| Crystal | Case | Method | Remark | Result |
|---|---|---|---|---|
| Ni(CO)₄ (g) + 4 N₂O (g) = Ni (s) + 4 CO₂ (g) + 4 N₂ (g) | - | RPBE//rev-vdW-DF2 | this method missed its lab check, putting depositions too far uphill | ΔEel for the reaction -11.17 eV; free energy of reaction, ΔGr, at 200 °C and a partial pressure of 1 bar for each gas -12.98 eV; free energy of reaction, ΔGr, at 300 °C and a partial pressure of 1 bar for each gas -13.33 eV; free energy of reaction, ΔGr, at 400 °C and a partial pressure of 1 bar for each gas -13.69 eV |
| amorphous In-Zn oxide (In:Zn = 1:2) | O atom (bonded to 1 In and 3 Zn; 3.11 Å from the defect) at an O vacancy holding one H (charge +1; as H on metal; the missing O was bonded to 3 Zn; nearest metals Zn at 1.7 Å, Zn at 1.8 Å, Zn at 2.7 Å, Zn at 2.9 Å and Zn at 3.2 Å) | r2SCAN | such values missed their lab check; a learned potential made the glass | ¹⁷O C_Q 1.26 MHz; ηQ 0.15 |
| the aqueous cleavage of the Zn-O bond of Zn(OH)(H2O)2-OSn(OH)3 (a cluster model of an oxide of In, Ga, Zn or Sn, such as IGZO or ITO) by water | 3 further explicit waters, in pure water, hydrolysis | LC-ωPBE-D3(BJ)/SMD//B3LYP-D4 | this method missed its lab check; the change with temperature is unreliable; the metal has fewer neighbors than in many solids, so may react far more easily than its film; the metal may hold too few waters; ωB97M-V's barriers on metals are below measured ones; forms with a further bridge, which can be much lower, were left out | log10 of the per-bond transition state theory rate in s⁻¹ at 80 °C in pure H2O 7.9; log10 of the per-bond transition state theory rate in s⁻¹ at 160 °C in pure H2O 8.9 |
| gaseous Zr(MeCp)Me | name: methyl(methylcyclopentadienyl)zirconium | G0W0@ωB97X-D3(BJ)//ωB97X-D3(BJ) | not checked against measurements | BE of occupied level 13 (levels counted from the highest, degeneracies grouped) 16.8 eV; BE of occupied level 14 (levels counted from the highest, degeneracies grouped) 17.8 eV; BE of occupied level 15 (levels counted from the highest, degeneracies grouped) 18.2 eV; BE of occupied level 16 (levels counted from the highest, degeneracies grouped) 20.5 eV; BE of occupied level 17 (levels counted from the highest, degeneracies grouped) 21.5 eV; BE of occupied level 18 (levels counted from the highest, degeneracies grouped) 22.5 eV |
| (100)-oriented Si₀.₅Ge₀.₅ with a 2×1 surface whose dimer atoms each carry one Cl | etch step (*Ge)(*Si)SiCl2 + HCl(g) → (*Ge)SiCl3 + *SiH (HCl breaking the Si-Si back bond; once the site has reacted with 1 HCl), supercell cross-section 1.22 nm² | HSE06-D3(BJ)//r²SCAN+rVV10 | r2SCAN+rVV10 missed its lab check on barriers; includes the strain of a crowded layer; one random arrangement of the alloy; other bonds change too | activation energy from the adsorbed state 1.83 eV; transition state energy ETS referenced to the free reactants 1.65 eV; ΔE‡_rev 2.29 eV; effective activation energy Ea,eff (greatest rise from any state to any later state) 1.83 eV |
| amorphous Ga-Zn oxide (Ga:Zn = 5:1) | Ga atom (bonded to 4 O; 3.69 Å from the defect) at an O vacancy (charge 0; the missing O was bonded to 3 Ga; nearest metals Ga at 1.4 Å, Ga at 1.6 Å, Ga at 2.6 Å, Ga at 3.3 Å and Ga at 3.3 Å) | HSE06 on r²SCAN geometries | such values missed their lab check; a learned potential made the glass; includes a lasting rearrangement of the glass | C_Q(⁷¹Ga) -18.1 MHz |
| ZrSe₂-supported SnSSe layer (Se-Sn-S bottom to top) under the AbC AcB → AbC BaC sliding transition | stacking order: bottom → top, anions: uppercase, in-plane lattices: strained to match | LDA | not checked against measurements; rough, as the gap is nearly or fully closed | electrostatic potential step change (top − bottom, in vacuum) -180.6 mV; 2D switchable OOP polarization (half the absolute change in dipole moment per area) 0.800 pC/m; sliding barrier out of AbC AcB stacking 33.76 meV per unit cell; sliding energy barrier per unit area, starting from AbC AcB stacking 2.844 meV/Å²; sliding barrier out of AbC BaC stacking 3.71 meV per unit cell; maximum interlayer shear stress for sliding out of AbC AcB stacking 545 MPa |
| polar orthorhombic (Pca21) ZrO2 with Ba on 6.25% of the cation sites and W on 6.25% of the cation sites | stress-free, one quasi-random Zr28Ba2W2O64 cell, uniform polarization reversal with the polar and spacer layers swapping roles | HSE06 on r²SCAN+rVV10 geometries | not checked against measurements | ferroelectric switching energy barrier 11.9 meV per formula unit |